Calculated properties

Formula	Space group	Theory	Result
SrAu5Al	I-4m2	r²SCAN	EFG Vzz (Sr) -1.04 ×10²¹ V/m²; quadrupole asymmetry parameter for strontium 0.00; magnitude of CQ(Sr) 7.64 MHz; highest Sr NQR frequency 1.27 MHz; EFG Vzz (Al) -1.28 ×10²¹ V/m²; quadrupole asymmetry parameter for aluminum 0.00
Hf3O	P6322	r²SCAN	D(EF) 0.54 per eV per atom
Na2CuO2	Immm	r2SCAN+U	mean atomic volume 13.0 Å3/atom
CaAu2Br8	I422	r2SCAN+rVV10	average net Bader charge per Ca atom 1.59 e; average net Bader charge per Au atom 0.56 e; average net Bader charge per Br atom -0.34 e